HSE06 on r2SCAN+rVV10 geometries gives Y,Ta co-doped antipolar orthorhombic Pbca ZrO₂ with 6.25% Y and 6.25% Ta on the cation sites (zero stress, one Zr₂₈Y₂Ta₂O₆₄ special quasirandom structure (SQS)) (remark: not checked against measurements) a computed bandgap energy (counting any defect levels) of 5.25 eV.
LAK predicts that AlB2-type HfB₂ (P6/mmm) (r2SCAN-relaxed structure) has a mean Fermi velocity vF of 10.6 ×10⁵ m/s.
hybrid DFT (HSE06) predicts that a zirconium-on-calcium substitution in cubic CaF₂ (remark: a further charge may be stable) has a most positive stable charge state of 2 e and a lowest thermodynamically stable charge state of 0.00 e.
HSE06 on r2SCAN geometries predicts that a Ga atom (bonded to 5 O at 1.86 to 2.01 Å) in amorphous indium gallium zinc oxide with an atomic ratio of In:Ga:Zn = 1:2:1 (defect-free, melt-quenched sample 3) (remark: such values missed their lab check; a learned potential made the glass) has a ⁷¹Ga C_Q of 8.1 MHz.
PBEsol at r2SCAN's lattice predicts that interstitial nitrogen in Si (charge state -1, C2 symmetry) has a mean N–Si distance over 2 neighbors of the defect N atom in a 64-site cell with one k-point of 1.668 Å.
rev-vdW-DF2 on r2SCAN+rVV10 geometries gives the reaction Si-CH3 + HCl → Si-Cl + CH4 of one molecule with one Si-CH3 bond in a-SiCN:H with 39 at.% H (modeled as Si₃₆N₂₂C₂₈H₅₄) (averaged over 3 representative bonds) (remark: barely checked against measurements; the glass is a bond-switching model; probably about 0.2 eV too low, to judge by coupled cluster on molecules; many such bonds gave no path; at some sites a higher saddle may lie on the way) a barrier height ΔE‡ relative to the infinitely separated molecule and glass of 1.16 eV and a ΔE‡ relative to the molecule's lowest minimum beside the bond of 1.62 eV.
LAK on r2SCAN geometries predicts that a Ga atom (bonded to 4 O; 2.46 Å from the defect) at interstitial H (charge +1; as a hydroxyl; nearest metals Ga at 2.5 Å, Ga at 2.5 Å, Ga at 2.7 Å, Ga at 2.8 Å and Ga at 3.1 Å) in amorphous In-Ga-O with In:Ga = 1:5 (remark: such values missed their lab check; a learned potential made the glass) has a ⁷¹Ga C_Q of -16.7 MHz.
scalar-relativistic Hartree-Fock gives the isolated neutral Cl–Sn diatomic system (lowest state identified, atoms colliding head-on, vs. initial relative kinetic energy) (remark: not checked against measurements) a r_min(E = 1000 eV) of 0.584 Å and a r_min(E = 3000 eV) of 0.3933 Å.